Simulation summary

| crystal | space group | system | method | remark | result |
|---|---|---|---|---|---|
| SiH₃* decomposition to SiH₂* + H* on the Si termination of C49-TiSi₂(021) in the a < c < b cell setting | - | - | RPBE//rev-vdW-DF2 | - | ETS − EIS, with the adsorbed reactant as initial state 0.59 eV |
| Ge–Ge scission by F⁻ in aqueous media (germanium modeled as the GeH₂(GeH₃)–GeH₃ cluster) | - | 3 more waters included explicitly, 1 mol dm⁻³ etchant, proceeds directly with no adduct | ωB97M-V/C-PCM//B3LYP-D4 | this method missed its lab check | G(reactant complex) − G(separated reactants) at 25 °C 48.2 kJ mol⁻¹; relative Gibbs energy ΔG of the intermediate (bond cleaved, incoming group bound to the central atom, 25 °C, separated reactants as zero) 131.5 kJ mol⁻¹; G_rel of the second TS (H transfer and Ge–O bond formation, 25 °C, zero at the isolated reactants) 148.0 kJ mol⁻¹; Gibbs free energy change from the separated reactants to the product complex at 25 °C 71.1 kJ mol⁻¹ |
| Si(111) terminated with one H per outermost Si atom | - | etch step (*Si)3SiH + H2O(g) + NH3(g) → (*Si)3Si(OH) + H2(g) + NH3(g) (H2O replacing H, with NH3 as the proton's relay), lateral cell area of 1.15 nm² | HSE06-D3(BJ)//r2SCAN+rVV10 | not checked against measurements | total co-adsorption energy of the two molecules in the initial state, negative for binding -0.53 eV; energy of the separated products relative to the separated reactants -0.47 eV; ΔE from separated reactants to adsorbed products, prior to desorption -0.74 eV; energy change on desorption of both gaseous products 0.27 eV |
| bare W(110) | - | reaction Mo(cht)(CO)3 → C10H7MoO3* + H* (by C-H scission; Mo(cht)(CO)3 = tricarbonyl(cycloheptatriene)molybdenum) at a full inhibitor layer of acetylacetone (enol) (bound by Hacac → C5H7O2* + ½ H2; 2.7 per nm²), less one molecule per cell,, 1.48 nm² cell, gas at 10 Pa | transition-state theory on rev-vdW-DF2//r2SCAN+rVV10 | not checked against measurements; with estimated vibrations | Arrhenius activation energy of the reaction from the adsorbed state at 250 °C 0.47 eV; lg(k/s⁻¹) for the reaction starting from the adsorbed state, 250 °C 8.6; log10 of the reverse rate constant in s⁻¹ at 250 °C 7.3; log10 γ (γ = reaction probability per collision) at 250 °C 0.0 |
| additional Ca atom in organosilicate glass (SiCOH) containing one CH3 group for every three Si | - | net charge +2, Fermi energy at midgap, cell average over ground-state sites | HSE06 on r2SCAN geometries | not checked against measurements; the glass is a bond-switching model | solution energy with a gas-phase Ca atom as reference -3.46 eV |
| the aqueous conversion of [LaF3(OH)(H2O)3]⁻ (distorted capped trigonal prismatic, singlet) to [LaF3(OH)(H2O)]⁻ (trigonal bipyramidal, singlet) | - | balanced by liquid water | PBE0-D3(BJ)/SMD//B3LYP-D4 with no outer waters | not checked against measurements | ΔG° at 25 °C -15.7 kJ mol⁻¹ |
| the Al adatom on Al-terminated fluorite PtAl2(111) | - | ideal cut, lowest-energy termination | RPBE + transition-state theory with r2SCAN vibrations | the same calculation in r2SCAN missed its lab check on pure metals' adatoms | lg D_defect (D in cm²/s, 300 °C) -8.3; decimal logarithm of the thickness-weighted surface mass diffusivity δD in cm³/s at 100 °C in the stoichiometric crystal -24.3; decimal logarithm of the thickness-weighted surface mass diffusivity δD in cm³/s at 300 °C in the stoichiometric crystal -18.9; decimal logarithm of the thickness-weighted surface mass diffusivity δD in cm³/s at 400 °C in the stoichiometric crystal -17.4 |
| InGaZnO₄ (amorphous, quench rate = 270 K/ps) | - | In atom (bonded to 6 O; 2.66 Å from the defect) at interstitial H (charge -1; as H on metal; nearest metals Zn at 1.6 Å, Zn at 2.0 Å, In at 2.7 Å, Ga at 2.8 Å and Zn at 3.1 Å) | r²SCAN | not checked against measurements; a learned potential made the glass; usually not the lowest form at this charge; includes a lasting rearrangement of the glass; without the cell's charged background, about 0.2 eV higher per unit of positive charge; with the core hole its sign may differ | ΔEB(In 1s, initial state) with respect to the pristine-film In average 0.01 eV; In 1s BE shift (initial state only, same atom, defective minus pristine) 0.15 eV |
| bare (110) face of molybdenum | - | Mo(C6H6)2 adsorbed, lateral cell area: 1.12 nm² | transition-state theory on optB88-vdW//r2SCAN+rVV10 | not checked against measurements; a structure isn't fully relaxed; crowded by its periodic images; the adsorbed molecule has a nearly broken bond | molecular desorption activation energy from the local Arrhenius slope at 250 °C 3.87 eV; lg(k_des/s⁻¹), molecular desorption, T = 150 °C -28.2; lg(k_des/s⁻¹), molecular desorption, T = 250 °C -19.4; lg(k_des/s⁻¹), molecular desorption, T = 350 °C -13.4; lg(k_des/s⁻¹), molecular desorption, T = 450 °C -9.1 |
| S-doped Σ11 (332)[1-10] symmetric tilt grain boundary in fcc Cu | - | Cu substitutional site, 0.7 Å off the boundary plane, 1 solute/1.20 nm² | r²SCAN | this method missed its lab check | impurity segregation energy with respect to the substitutional position in bulk Cu (negative = attractive) -0.38 eV |
| atomic H adsorbed on α-quartz SiO2(10-10) with 7.6 vicinal silanols per nm² | - | coverage 0.76 per nm² | RPBE-D3//r2SCAN+rVV10 | the same calculation in r2SCAN+rVV10 missed its lab check | E_ads (negative for stable adsorption) -0.04 eV; adsorption energy E_ads, with ½ E(H₂) as the adsorbate reference 2.24 eV |
| decomposition step of surface-bound cyclic CH(SiH₂)CHCHCHCH to cyclic CH(SiH)CHCHCHCH plus adsorbed H on Co/Si-terminated CoSi₂(110) | - | - | harmonic transition-state theory on RPBE//rev-vdW-DF2 | the saddle has no imaginary mode on a rigid slab | base-10 logarithm of the forward reaction rate constant in s⁻¹ at 200 °C 8.9; base-10 logarithm of the forward reaction rate constant in s⁻¹ at 300 °C 9.6; base-10 logarithm of the forward reaction rate constant in s⁻¹ at 400 °C 10.1; log10(k_rev/s⁻¹) at 300 °C, per site at unit coverages 12.9 |
| cubic GaAs | F-43m, no. 216 | Cd_Ga at the (111) extrinsic stacking fault, charge state -1 | PBEsol on rescaled r2SCAN geometries (VASP) | not checked against measurements; uncertain by about 0.005 eV from the potential step across the fault | dopant segregation energy at the site closest to the fault plane, taken from the side of the polar fault with the lower dopant energy, negative values meaning segregation is favored 0.006 eV; minimum segregation energy over sites near the planar fault, for the side of the polar fault on which the defect has the lower energy, negative if bound to the fault -0.017 eV |
| O-site N dopant in amorphous InGaZnO (In/Ga/Zn = 1/1/4) | - | averaged over sites | r²SCAN | a learned potential made the glass; not checked against measurements, and a related check on crystals missed; a single hole may be bound too weakly | donor ionization energy (0/1+) 0.87 eV; trap depth Ec − Et (1−/0) 0.34 eV; trap level Et − Ev (0/1+) 0.33 eV; acceptor ionization energy (1−/0) 0.85 eV |
| SiN(CH3)2 adsorbed on Si-terminated ZrSi2(021) (axes c < a < b) | - | - | rev-vdW-DF2 | - | minimum Si(ads)-Si(surf) bond distance 2.42 Å; shortest Si–Zr bond length between adsorbate and surface 2.96 Å; carbon–nitrogen bond length in the adsorbate 1.45 Å; nitrogen–silicon bond length in the adsorbate 1.72 Å |
| dissociation of adsorbed SiHBr₂ into SiHBr* and Br* on Si-terminated NbSi₂(10-12) | - | - | r2SCAN+rVV10//rev-vdW-DF2 | not checked against measurements | energy change of the surface reaction, each species adsorbed on its own -0.91 eV |
| a-Al₂O₃ with OH coverage of 7.2 nm⁻² | - | surface Al atom (bonded to 5 O, and to O of the adsorbate; 1.9 Å below the adsorbate-free surface's top heavy atom) beside intact adsorbed MeSO3H, adsorbed at an areal density of 0.90/nm² | r2SCAN ΔSCF on r2SCAN+rVV10 geometries | its lab check passed, but had no case like this; one small patch, and a learned potential made the glass; the surface is metastable, as it has a lower form; at best metastable, as a reacted form is lower | Al 2p3/2 BE shift from the substrate signal 0.91 eV; initial-state part of BE(Al 2p3/2) − BE(substrate Al 2p3/2) 0.80 eV; screening component of the substrate-referenced aluminum 2p3/2 binding-energy shift 0.11 eV |
| wurtzite BeO | - | Mg incorporated on the Be sublattice (MgBe), neutral defects at 1e20 cm⁻³ | HSE06 (partly with r2SCAN force constants) + T-matrix and Boltzmann transport | the same calculation in r2SCAN missed its lab check | average inverse relaxation time for phonon-defect scattering at 3 THz (mass term only) 0.15 ns⁻¹; average inverse relaxation time for phonon-defect scattering at 4 THz (mass term only) 0.54 ns⁻¹; average inverse relaxation time for phonon-defect scattering at 6 THz (mass term only) 4.0 ns⁻¹; average inverse relaxation time for phonon-defect scattering at 8 THz (mass term only) 25 ns⁻¹; average inverse relaxation time for phonon-defect scattering at 12 THz (mass term only) 45 ns⁻¹; average inverse relaxation time for phonon-defect scattering at 16 THz (mass term only) 65 ns⁻¹ |
| monoclinic HfO₂ | - | P incorporated on the Hf sublattice (PHf), overall spin moment 0 μB when the defect charge is +1, 1 μB when it is 0, metastable arrangement when it is 0 | HISS | one charge is never the lowest (negative U); the host also self-traps holes; such values missed their lab check | emission FWHM at 0 K for hole capture in charge state 0 0.56 eV |
| NaCl-type AlN with Si on 18.8% of cation sites, compensated by 6.25% cation-site vacancies | - | zero stress, one Al₃₆Si₉N₄₈ special quasirandom structure (SQS) | PBEsol | the same calculation in r2SCAN+rVV10 missed its lab check | relative energy (wurtzite phase = 0) 239.1 meV per formula unit |
| O₃ on F-terminated wurtzite ZnO(10-10), 11.9 F per nm² | - | molecular adsorption, coverage 0.75 nm⁻² | r2SCAN+rVV10 | not checked against measurements; the surface is metastable, as it has a lower form | E_ads (negative for stable adsorption) -0.62 eV |
| gaseous Rh(allyl) | - | name: (allyl)rhodium | ωB97M-V//ωB97X-D3(BJ) | not checked against measurements; more diffuse functions might bind the anion more | electron affinity E(optimized neutral) − E(optimized anion) 0.10 eV; vertical photodetachment energy of the anion 0.08 eV |
| 4H-SiC | - | complex of F incorporated on the C sublattice and a Si monovacancy (FC–VSi), 4H polytype, charge +2, spin 3/2, on the hexagonal site of Si and the quasi-cubic site of C, about Cs symmetry, nucleus: C with 3 Si at 1.84 to 1.85 Å, with the most spin, mean of 3 alike | HSE06 | a state with opposed spins is lower; not HSE06's ground state | ¹³C hyperfine A-tensor eigenvalue closest to zero 13.0 MHz; intermediate-magnitude principal value of the ¹³C hyperfine tensor 13.3 MHz; largest-magnitude principal value of the ¹³C hyperfine tensor 77.5 MHz; core polarisation term of the ¹³C isotropic HFCC -24.5 MHz |
| a free-standing (011) film of 8 cation layers cut from monoclinic (P21/c) ZrO2 | - | with 1 × (O replaced by NH) on each face per 38 Å² cell | r2SCAN+rVV10 | not checked against measurements; sensitive to the arrangement of H | unsigned vacuum potential jump ΔV_vac between opposite faces 0.00 eV; change in ionization potential relative to the bare film (from the bulk VBM, averaged over both surfaces) 0.04 eV |
| In DB (neighbors: 2 P, 1 O) near the Al₂O₃/InP(001) interface (In-terminated InP) | - | 0.4 Å into the InP from interface 2, the lower cation-terminated (001) face of InP against Al2O3, total charge 0, reaction: In-H → bare In + H in a nearby bond | HISS + transition-state theory with a kT/h prefactor | one path at one site in one model; the bonds that change differ from those named; the products have a lower arrangement; not checked against measurements | log10 kr (s⁻¹, ZPE-corrected, T = 125 °C) 3.3; log10 kr (s⁻¹, ZPE-corrected, T = 400 °C) 7.5 |
| amorphous 4:2:3 indium-gallium-zinc oxide | - | O atom (bonded to 1 In and 2 Zn at 1.86 to 2.02 Å), pristine structure from quench run 4 | LAK on r2SCAN geometries | such values missed their lab check; a learned potential made the glass | ¹⁷O NMR quadrupolar coupling parameter C_Q 4.70 MHz |
| hexagonal Ti₃SiC₂ | P6₃/mmc, no. 194 | Cu interstitial migration | HSE06 on r2SCAN geometries | not checked against measurements; a hybrid on so coarse a k-mesh is unreliable in a metal | migration barrier within the (001) plane 0.36 eV |
| S at the Σ3(111)[1-10] coherent twin boundary in fcc Ir | - | substitutional solute on the Ir site, 3.12 atoms nm⁻² | LAK + Landauer transport | the same calculation in r2SCAN missed its lab check on pure metals' clean boundaries; may not be converged | segregation-induced change in GB specific resistance 0.312 fΩ m²; areal resistance 0.412 fΩ m²; mean electron reflection probability 43.3 %; area-normalized Landauer conductance 1.052 ×10¹⁵ S/m² |
| gas-phase dissociation BEtCl⁺ → BCl + C2H5⁺ | - | - | ωB97M-V//ωB97X-D3(BJ) | not checked against measurements | dissociation energy (T = 0 K) 4.10 eV |
| the gas-phase dissociation Ir(OAc)2 → Ir(OAc) + OAc | - | - | PBE0-D3(BJ)//ωB97X-D3(BJ) | not checked against measurements; a ground state's spin is unsure | D_0 4.96 eV |
| Si2 adsorbed on Al/Rh-terminated RhAl(110) | - | - | rev-vdW-DF2 | an adsorbate's atoms are at most weakly bonded to each other | shortest Si–Rh bond length between adsorbate and surface 2.43 Å; shortest Si–Al bond length between adsorbate and surface 2.44 Å; intramolecular Si–Si bond length of the adsorbed species 2.59 Å |
| orthorhombic TaNiTe₂ | Pmna, no. 53 | structure relaxed with r2SCAN, axes chosen so that a > b > c | LAK + Boltzmann transport with a constant relaxation time | the same calculation in r2SCAN missed its lab check on Hall coefficients for a constant mean free path; without dispersion, so weakly bound layers or chains may lie too far apart; so anisotropic that a polycrystal's value can lie far from the mean | normal Hall coefficient at 295 K (low field along a, negative for n-type conduction) -9.01 ×10⁻¹⁰ m³/C; ordinary low-field Hall coefficient RH for B ∥ b at 295 K (negative for electrons) 5.01 ×10⁻¹⁰ m³/C; low-field ordinary Hall coefficient RH at 295 K for B ∥ c -16.5 ×10⁻¹⁰ m³/C; orientationally averaged weak-field ordinary Hall coefficient at 295 K -6.84 ×10⁻¹⁰ m³/C |